Simulation summary

r2SCAN+rVV10 gives Na2InNpSe4 [P2/m] an EFG tensor eigenvalue V_zz for In of 3.53 ×10²¹ V/m², an electric field gradient asymmetry η at the indium nucleus of 0.45, an absolute value of eQV_zz/h at the indium nucleus of 65.8 MHz and a highest pure quadrupole resonance frequency of indium of 10.8 MHz.
r2SCAN+rVV10 gives GeTaS3 [Pnma] an EFG tensor eigenvalue V_zz for Ge of -7.31 ×10²¹ V/m², an electric field gradient asymmetry η at the germanium nucleus of 0.65, an absolute value of eQV_zz/h at the germanium nucleus of 34.7 MHz, a highest pure quadrupole resonance frequency of germanium of 5.57 MHz, an EFG tensor eigenvalue V_zz for Ta of -10.6 ×10²¹ V/m² and an electric field gradient asymmetry η at the tantalum nucleus of 0.82.
r²SCAN predicts that MgNb2Rh2 [P4/mbm] has an EFG tensor eigenvalue V_zz for Mg of 0.90 ×10²¹ V/m², an electric field gradient asymmetry η at the magnesium nucleus of 0.00, an absolute value of eQV_zz/h at the magnesium nucleus of 4.33 MHz, a highest pure quadrupole resonance frequency of magnesium of 1.30 MHz, an EFG tensor eigenvalue V_zz for Nb of 6.91 ×10²¹ V/m² and an electric field gradient asymmetry η at the niobium nucleus of 0.57.
r2SCAN+rVV10 gives LaY4Bi5 [Immm] an EFG tensor eigenvalue V_zz for La of -3.09 ×10²¹ V/m², an electric field gradient asymmetry η at the lanthanum nucleus of 0.15, an absolute value of eQV_zz/h at the lanthanum nucleus of 15.4 MHz and a highest pure quadrupole resonance frequency of lanthanum of 3.29 MHz.
r²SCAN gives CrRhAs2 [Pmc21] an EFG tensor eigenvalue V_zz for Cr of -1.13 ×10²¹ V/m², an electric field gradient asymmetry η at the chromium nucleus of 0.10, an absolute value of eQV_zz/h at the chromium nucleus of 4.10 MHz, a highest pure quadrupole resonance frequency of chromium of 2.05 MHz, an EFG tensor eigenvalue V_zz for Rh of -1.41 ×10²¹ V/m² and an electric field gradient asymmetry η at the rhodium nucleus of 0.29.
r²SCAN gives MnCu3 [Pmmn] an EFG tensor eigenvalue V_zz for Mn of -0.38 ×10²¹ V/m², an electric field gradient asymmetry η at the manganese nucleus of 0.55, an absolute value of eQV_zz/h at the manganese nucleus of 3.07 MHz and a highest pure quadrupole resonance frequency of manganese of 0.874 MHz.
r2SCAN+rVV10 predicts that MnTiSe3 [P21/m] has an EFG tensor eigenvalue V_zz for Mn of -0.89 ×10²¹ V/m², an electric field gradient asymmetry η at the manganese nucleus of 0.88, an absolute value of eQV_zz/h at the manganese nucleus of 7.12 MHz, a highest pure quadrupole resonance frequency of manganese of 1.92 MHz, an EFG tensor eigenvalue V_zz for Ti of -0.78 ×10²¹ V/m² and an electric field gradient asymmetry η at the titanium nucleus of 0.55.
r²SCAN gives Cu2Au5Al [Pbam] an EFG tensor eigenvalue V_zz for Cu of -0.82 ×10²¹ V/m², an electric field gradient asymmetry η at the copper nucleus of 0.74, an absolute value of eQV_zz/h at the copper nucleus of 4.37 MHz, a highest pure quadrupole resonance frequency of copper of 2.37 MHz, an EFG tensor eigenvalue V_zz for Al of 0.90 ×10²¹ V/m² and an electric field gradient asymmetry η at the aluminum nucleus of 0.69.